[r²SCAN+D3(BJ)] titanium monoxide (space group P-62m, #189), Zn_Ti (6-fold site), sublattice concentration 1/18: DOS near E_F (about ±0.4 eV) = 0.181 states/eV per atom
[HSE06] SrCaSnPbTe4 (space group P2/m, #10): volume per atom = 35 Å³/atom